Simulation summary

1. Gd₃InO₆ in Ia3̄: DFT-r2SCAN net magnetic moment 0.00 μB/atom
2. ZnMnFe₄O₈ in F4̄3m: r²SCAN+U with independent particles and r²SCAN+U's gap, where absorption reaches 1 per μm (remark: 0.47 eV above the gap) photon energy at which absorption reaches 1 per μm 1.80 eV
3. FeIr in R3̄m: DFT-r2SCAN volume 13.3 Å³/atom
4. Sb₂Se₃ in P2₁/c: a photodiode's simulation (drift-diffusion, with HSE06's gap and AMSET on r²SCAN's bands) photodiode bandwidth 2.66 GHz, bandwidth-efficiency product 2.66 GHz, saturation current density 254.9 A/cm², quantum efficiency at 355 nm 100 %